DFT results

crystal  space group  method  remark  excess enthalpy over a mechanical mixture of P4/nmm LaOCl and P4/nmm LuOCl [meV atom⁻¹]
LaLu3O4Cl4  I4mm  DFT-r2SCAN  doubtful: it includes the strain energy of another functional's geometry  27.79